[DFT-r2SCAN] Zn₃GaAl₄ (R3̄m): rms Fermi velocity = 13.26 10⁵ m/s, plasma frequency ωp along a = 9.97 eV, ωp,b = 9.97 eV, c-axis plasma energy ħω_p = 10.50 eV
[DFT-r2SCAN] Y₂ScCS₂ (P6₃/mmc): rms Fermi velocity = 4.28 10⁵ m/s, plasma frequency ωp along a = 2.53 eV, ωp,b = 2.53 eV, c-axis plasma energy ħω_p = 2.12 eV